Compound & Space group & System & Functional & Remark & Strontium-87 Fermi-contact hyperfine coupling [MHz] & Axial part (A∥ − A_iso)/2 of the ⁸⁷Sr hyperfine interaction [MHz] \\
\hline
ordered Hf0.5Zr0.5O2 & Pc & Sr_Hf-Si_Hf pair, polar orthorhombic phase, Hf and Zr in alternate (001) planes, charge -1, spin 1/2, about C1 symmetry, nucleus: Sr with 8 O at 2.35 to 2.93 Å, part of the defect, 4.54 Å from the atom with the most spin & r²SCAN on HSE06 geometries & this charge is never the stable one; the isotropic part lacks core polarization & -6.67 & -1.39 \\
monoclinic zirconia & P21/c & Sr_Zr-Cl_O pair, charge -2, spin 1/2, on the O site with 3 Zr at a mean 2.09 Å, about C1 symmetry, nucleus: Sr with 6 O at 2.28 to 2.52 Å and 1 Cl at 2.74 Å, part of the defect, 3.64 Å from the atom with the most spin & DD-PBE0 on HSE06 geometries & the isotropic part lacks core polarization & 0.32 & -0.08 \\
monoclinic HfO2 & P21/c & Sr on Hf's site next to a vacancy of O, charge +1, spin 1/2, on the O site with 3 Hf at a mean 2.08 Å, about C1 symmetry, nucleus: Sr with 7 O at 2.29 to 3.08 Å, part of the defect, 2.34 Å from the atom with the most spin & DD-PBE0 on HSE06 geometries & this charge is never the stable one; the isotropic part lacks core polarization & -8.80 & -4.10 \\
tetragonal SrTiO3 & I4/mcm & Ag on Ti's site, charge 0, spin 1/2, about C1 symmetry, nucleus: Sr with 12 O at 2.57 to 2.95 Å, 3.39 Å from the atom with the most spin, mean of 2 alike & DD-PBE0 on HSE06 geometries & this charge is never the stable one; some of the distortion may be the host's own; the isotropic part lacks core polarization & 0.73 & -0.02 \\